Calculated properties

At the r2SCAN meta-GGA level, Ti2MoPt (No. 123) shows a DOS near EF (about ±0.2 eV) of 0.674 states/eV per atom, a polycrystalline shear modulus in the Voigt-Reuss-Hill approximation of 52.21 GPa, a Young's modulus (Voigt–Reuss–Hill average) of 143.9 GPa, a single-crystal elastic constant C13 of 127.8 GPa, a single-crystal elastic constant C33 of 333.9 GPa and a polycrystalline Poisson's ratio ν (Hill average) of 0.378. According to AM05, Sc2CrCo3 (No. 166) has a DOS near EF (about ±0.2 eV) of 0.828 states/eV per atom. According to DFT-LDA, La2Sc4Bi2S (No. 8) has a DOS near EF (about ±0.2 eV) of 1.076 states/eV per atom. At the r2SCAN meta-GGA level, Mg3YLu2Rh2Au (No. 38) shows a DOS near EF (about ±0.2 eV) of 0.528 states/eV per atom. According to r2SCAN meta-GGA, InBiS2 (R-3m) (+0.8% biaxial strain in the (0001) plane) has a DOS near EF (about ±0.2 eV) of 0.136 states/eV per atom, a strain energy of 1.161 meV/atom and a ⟨σ∥⟩ (tension positive) of 0.942 GPa. According to r2SCAN meta-GGA, Zr2Ti2IrCu (No. 123) has a DOS near EF (about ±0.2 eV) of 0.512 states/eV per atom. At the DFT-LDA level, Hg7Al (Fm-3m) (on the lattice of Au7Al) (remark: doubtful) shows a DOS near EF (about ±0.2 eV) of 0.262 states/eV per atom. At the HSE06 hybrid DFT level, HfRhIn5 (No. 123) shows a DOS near EF (about ±0.2 eV) of 0.299 states/eV per atom. At the DFT (PBEsol) level, TiPdGe (P-62m) shows a DOS near EF (about ±0.2 eV) of 0.539 states/eV per atom. According to rMS-RPBEl, Ge3Si4C3 (No. 160) (ε_[11-20] = +3%, uniaxial) has a DOS near EF (about ±0.2 eV) of 0.117 states/eV per atom. According to DFT (PBEsol), CrFe5Pd2 (I4/mmm) (remark: doubtful) has a DOS near EF (about ±0.2 eV) of 0.956 states/eV per atom, a spin polarization near EF of -18.99 %, a maximum site-projected spin moment of 2.148 Bohr magnetons, a spin-orbit-induced magnetic anisotropy energy (positive for an easy axis) of 0.092 meV/atom, a uniaxial magnetocrystalline anisotropy constant Ku (positive for easy axis) of 1.244 MJ/m³ and a M_orb for the most magnetic atomic species of -0.014 Bohr magnetons. According to r2SCAN meta-GGA, Rb3OsSe4 (No. 139) has a DOS near EF (about ±0.2 eV) of 0.540 states/eV per atom, a spin polarization near EF of 0.89 % and a maximum site-projected spin moment of 1.185 Bohr magnetons. At the OFR2 level, corundum-type divanadium trioxide (No. 167) (applied [0001]–[11-20] shear of +3.38%) shows a DOS near EF (about ±0.2 eV) of 0.614 states/eV per atom, a spin polarization near EF of 97.75 % and a maximum site-projected spin moment of 1.873 Bohr magnetons. When unstrained V2O3 (R-3c) is measured, the ordered moment is 1.2 μB (for V). According to optB88-vdW, WAlO4 (No. 65) ((001) biaxial strain, ε = +0.75%) has a DOS near EF (about ±0.2 eV) of 0.201 states/eV per atom. At the BLYP level, CrIr3 (No. 221) shows a DOS near EF (about ±0.2 eV) of 0.741 states/eV per atom, a Fermi velocity averaged over the Fermi surface of 5.660 10⁵ m/s, a spin polarization near EF of 40.36 % and a maximum site-projected spin moment of 1.786 Bohr magnetons. At the DFT (PBEsol) level, Ta2S5 (No. 65) shows a DOS near EF (about ±0.2 eV) of 0.529 states/eV per atom, a polycrystalline shear modulus in the Voigt-Reuss-Hill approximation of 39.53 GPa, a Young's modulus (Voigt–Reuss–Hill average) of 102.4 GPa, a polycrystalline Poisson's ratio ν (Hill average) of 0.295, a vL (polycrystal) of 5.110 km/s and a S-wave velocity of the polycrystalline material of 2.756 km/s.